Computed values

Task: estimate the GFN1-xTB (tight binding) result for rhombohedral tungsten(IV) sulfide (-3.6% (0001) biaxial strain).
Answer: calculated smallest direct gap 2.543 eV
In experiments on unstrained WS2 (3R, R3m), the smallest direct gap is 2.06 eV (77 K, A exciton transition energy, exciton binding not added).

Task: estimate the PBEsol result for SiCO4 in P2.
Answer: volume 10 Å³/atom

Task: estimate the PBE result for GePbCSn in P3m1.
Answer: formation energy 0.7 eV/atom

Task: estimate the PET-MAD-S 1.6 (machine-learned potential) result for SnGeSi6 in Pm (+0.75% uniaxial strain along [010]).
Answer: volume 22 Å³/atom

Task: estimate the PET-OMAD-S (machine-learned potential) result for PbAu4SiP4 in Amm2.
Answer: volume 20 Å³/atom

Q: What does LDA give for dirubidium trisulfide in Cmc2_1 (+1% (100) biaxial strain) (remark: doubtful: the differences between the cells may be largely numerical noise or rounding)?
A: The electron effective mass is 0.63 m_e.

Task: estimate the CHGNet 0.3.0 (machine-learned potential) result for Cr2O3S3 in Cmmm (remark: without LO-TO splitting).
Answer: highest zone-center phonon 473 cm-1

Task: estimate the HSE06@PBE result for SnAuTlF6 in P3m1.
Answer: calculated smallest direct gap 3.429 eV